DFT results

According to rev-vdW-DF2, SnGeS2 in Pmn21 (+1.5% shear strain between [001] and [010]) has a hole mass (harmonic mean over directions) of 0.334 m_e, an energy relative to the unstrained cell of 0.388 meV/atom and a shear stress of 0.358 GPa.

According to r2SCAN, ordered Hf0.5Zr0.5SiSe4 in C222 (remark: doubtful) has a hole mass (harmonic mean over directions) of 0.817 m_e.

At the LDA level, Zn2AsI in R3m shows a hole mass (harmonic mean over directions) of 0.116 m_e, a shear modulus (Hill average) of 17.04 GPa, a Young's modulus (Hill average) of 44.79 GPa, an elastic constant C11 of 92.77 GPa and an elastic constant C12 of 41.79 GPa.

At the LDA level, lithium indium disulfide in P3m1 shows a hole mass (harmonic mean over directions) of 0.731 m_e.

According to revPBE+D3(BJ), ordered In0.2Ga0.2Al0.6P in Imm2 (on the lattice of InGaAl3As5) has a hole mass (harmonic mean over directions) of 0.265 m_e.

According to PBEsol, Zn3InScO6 in R3m (+1% uniaxial strain along [11-20]) has a hole mass (harmonic mean over directions) of 1.116 m_e, an energy relative to the unstrained cell of 0.466 meV/atom and a uniaxial stress, positive in tension of 1.281 GPa.

At the PBE+D3(BJ) level, InGaZnO4 in R3m (+1.5% biaxial strain in the (0001) plane, other dimensions held) (remark: doubtful) shows a hole mass (harmonic mean over directions) of 0.920 m_e.

At the PBEsol level, CuInW2O8 in C2/c (+4.5% shear strain between [001] and [010]) shows a hole mass (harmonic mean over directions) of 1.497 m_e, an energy relative to the unstrained cell of 4.784 meV/atom and a shear stress of 2.944 GPa.